Formula; Space group; System; Functional; Remark; Result
γ-tellurium(IV) oxide(100) slab; P212121; 10.7 Å thick film; MACE-MPA-0 (machine-learned potential); -; surface energy γ 0.49 J/m²
tungsten molybdenum selenide (WMo2Se6); -; V_Mo^× (site 1 of 2) in a sheet, 27-atom host supercell; PBEsol; -; "z_max − z_min of the atomic positions 3.493 Å; mean outward NN displacement Δr around the defect -0.089 Å; max. displacement of host atoms 0.204 Å"
TiNbAu intermetallic; P4/nmm; -; PBEsol; -; "DOS near EF (about ±0.2 eV) 0.916 states/eV per atom; shear modulus (VRH average) 56.42 GPa; Young's modulus E in the Hill approximation 152.1 GPa; elastic stiffness coefficient c11 226.3 GPa; elastic stiffness coefficient c12 128.5 GPa; elastic stiffness coefficient c13 136.7 GPa"
NbSbSi; P4/nmm; -; OFR2; doubtful: it includes the strain energy of another functional's geometry; enthalpy of formation -0.46 eV/atom
Au5Ag intermetallic; P-6m2; -; rev-vdW-DF2; doubtful; DOS near EF (about ±0.4 eV) 0.328 states/eV per atom
Ca3CuN2O; P4/mmm; -; r²SCAN; -; "length of lattice vector a 3.492 Å; c-axis length 8.530 Å; mass density 3.637 g/cm^3; ⟨dNN⟩ 2.121 Å; min. internuclear distance 1.794 Å"
Mg3Pt3Al2 intermetallic; P63/mcm; -; HSE06; -; DOS near EF (about ±0.4 eV) 0.305 states/eV per atom
LiLa2ReO6; P21/c; neutral Li-on-La antisite, 40-atom cell, from the pure elements; MS0; doubtful: it includes the strain energy of another functional's geometry; E_f 3.88 eV
iron trigallide; P42/mnm; Hf_Ga (2-fold site), 1 out of 24; r²SCAN; doubtful; substitution energy 0.53 eV
zinc copper oxide (ZnCu3O4); Pm-3m; -; LDA+U; -; DOS near EF (about ±0.4 eV) 0.525 states/eV per atom
Au9Sn intermetallic; C2/m; (100) facet, 14.0 Å thick film; r²SCAN; -; work function Φ 4.99 eV
MoNbSe2Te2; Cm; atomically thin sheet, 1 monolayer; OFR2; doubtful: it includes the strain energy of another functional's geometry; enthalpy of formation -0.56 eV/atom
CeCuLaMg4Pt; Amm2; -; HSE06; -; net spin moment 0.14 μB/atom
Nb6WPt intermetallic; I4/mmm; (100) facet, 4.6 Å thick film; r²SCAN; -; work function Φ 4.32 eV
AsBiLa4Se2; P2/m; As_i^×, 32-atom supercell, referenced to the pure elements; r²SCAN; -; E_f 1.72 eV
Mg4Ag3Sn intermetallic; R-3m; (11-20) facet, 11.8 Å thick film; PBEsol; -; work function Φ 3.97 eV